crystal	system	functional	remark	result
V_O near the a-Al2O3/a-InGaZn4O7 interface	depth in a-Al2O3 = 0.2 Å, relative to interface 1	TASK	one site in one model; a metastable level in HSE06; a nearby site is lower; a lower state of another sort isn't counted; the same calculation in HSE06 missed its lab check	(+1/0) charge transition level above the VBM of amorphous InGaZn4O7 1.26 eV
V_O near the a-HfO2/a-InGaZn4O7 interface	5.1 Å from interface 2 in a-InGaZn4O7, coordinated by 2 Ga and 2 Zn	hybrid DFT (HSE06)	one site in one model; a metastable level; the glass itself may hold the carrier; the defect moves or rebonds away from this site; this method missed its lab check	(+1/0) charge transition level above the VBM of amorphous InGaZn4O7 1.77 eV; depth of the (+1/0) defect level below the conduction band edge of amorphous InGaZn4O7 0.70 eV; (+1/0) charge transition level above the VBM of amorphous HfO2 1.80 eV; depth of the (+1/0) defect level below the conduction band edge of amorphous HfO2 3.75 eV